Calculated properties

Q: What does evGW0@r2SCAN give for Ba2Ca2SiGeSe8 (space group Pm)?
A: The theoretical band gap is 3.36 eV.